First-principles data

transition-state theory on HSE06-D3(BJ)//r2SCAN+rVV10 predicts that the etch step (*Si)SiH2(OH) + HCl(g) → *SiH + SiH2Cl(OH)(g) (HCl breaking the last Si-Si back bond) on H/Si(111) at a coverage of one H on every top-layer Si atom (in-plane cell area of 1.15 nm²) (remark: r2SCAN+rVV10 missed its lab check on barriers) has a log10 of the forward rate per vacant site (s⁻¹) from the gas at a reactant partial pressure of 1 Torr and 25 °C of -17.4, a log10 of the forward rate per vacant site (s⁻¹) from the gas at a reactant partial pressure of 1 Torr and 250 °C of -9.0, a log10 of the forward rate per vacant site (s⁻¹) from the gas at a reactant partial pressure of 1 Torr and 600 °C of -4.4, a log10 of the rate constant in s⁻¹ for passage from the adsorbed state through the TS at 25 °C of -12.9, a log10 of the rate constant in s⁻¹ for passage from the adsorbed state through the TS at 250 °C of -2.4 and a log10 of the rate constant in s⁻¹ for passage from the adsorbed state through the TS at 600 °C of 3.2. transition-state theory on RPBE//r2SCAN+rVV10 gives the reaction O-AlCl2* + H2O → O-AlCl(OH)* + HCl (co-reactant's ligand exchange; following O-H* + AlCl3 → O-AlCl2* + HCl; the grafted Al is bonded to one O and one OH of the surface) on α-cristobalite SiO₂(101) with 4.9 Q3 silanols (single Si-OH) per nm² (surface supercell of 1.63 nm²) (remark: r2SCAN+rVV10 missed its lab check on barriers; a higher saddle may lie on the way; the products lie above the transition state) a log10 of the rate in s⁻¹ per unoccupied site for gas-phase reactant at 1 Torr crossing the barrier at 200 °C of -5.8, a log10 of the rate in s⁻¹ per unoccupied site for gas-phase reactant at 1 Torr crossing the barrier at 300 °C of -4.5, a log10 of the rate in s⁻¹ per unoccupied site for gas-phase reactant at 1 Torr crossing the barrier at 400 °C of -3.6, a common logarithm of the rate constant in s⁻¹ for the adsorbed reactant to cross the barrier at 100 °C of -4.5, a common logarithm of the rate constant in s⁻¹ for the adsorbed reactant to cross the barrier at 200 °C of -0.9 and a common logarithm of the rate constant in s⁻¹ for the adsorbed reactant to cross the barrier at 300 °C of 1.5. transition-state theory on RPBE//r2SCAN+rVV10 predicts that the reaction Si2H6(g) → SiH3* + SiH3* (dissociative adsorption; the two halves go to the two atoms of one dimer) at whichever two nearby dimer atoms give the lowest path (bare Ge and bare Ge) on clean germanium (001) 2×1 surface under an equibiaxial in-plane strain of −1.5% (surface supercell of 2.48 nm²) (remark: r2SCAN+rVV10 missed its lab check on barriers) has a log10 of the rate in s⁻¹ per unoccupied site for gas-phase reactant at 1 Torr crossing the barrier at 300 °C of -8.5, a log10 of the rate in s⁻¹ per unoccupied site for gas-phase reactant at 1 Torr crossing the barrier at 400 °C of -7.0 and a log10 of the rate in s⁻¹ per unoccupied site for gas-phase reactant at 1 Torr crossing the barrier at 500 °C of -5.8. transition-state theory on HSE06-D3(BJ)//r2SCAN+rVV10 predicts that the reaction PH3(g) + Cl* → PH2* + HCl(g) (exchange with a surface group; the two bonds swap partners) at a surface Ge atom next to Ge on Si(001) surface with a 2×1 surface unit cell and Cl termination (surface supercell of 2.36 nm²) (remark: not checked against measurements) has a log10 of the rate in s⁻¹ per unoccupied site for gas-phase reactant at 1 Torr crossing the barrier at 400 °C of -1.1, a log10 of the rate in s⁻¹ per unoccupied site for gas-phase reactant at 1 Torr crossing the barrier at 600 °C of -0.3, a log10 of the rate in s⁻¹ per unoccupied site for gas-phase reactant at 1 Torr crossing the barrier at 800 °C of 0.3 and a log10 of the rate in s⁻¹ per unoccupied site for gas-phase reactant at 1 Torr crossing the barrier at 1000 °C of 0.8.